Calculated properties

1. GaZnAsS (R3m): vdW-DF-cx theoretical smallest direct gap 1.126 eV
2. TiHfSi$_2$S$_8$ (I-4m2): PBE0 theoretical smallest direct gap 2.730 eV
3. Ru$_3$Zr$_2$Hf (P4/mmm): HSE06 theoretical band gap 0.00 eV
4. TiPbK$_2$Te$_4$ (P2/m): SevenNet-0 (machine-learned potential) (remark: without LO-TO splitting) highest zone-center phonon 158 cm-1
5. CsIBr2 (P63/mmc): PBEsol mean electronic relative permittivity 2.709, long-wavelength refractive index (mean over directions) 1.646, birefringence (extraordinary less ordinary index) 0.505
6. CsPSO2 (Immm): B1WC theoretical band gap 4.75 eV
7. Ge$_3$Ga$_3$Sb$_3$Se$_2$S (P31m): LDA (remark: doubtful: it relaxed to a cell whose proportions differ from the given one's by over 8%) highest zone-centre vibration of the computed cell 291.2 cm⁻¹
8. HgNaCsF$_6$ (P312): SOGGA formation energy -1.73 eV/atom